First-principles data

When the (100) surface of ScTi4N in C2/c is calculated with DFT (r2SCAN), the r²SCAN ΔE_ads(H) is -1.36 eV.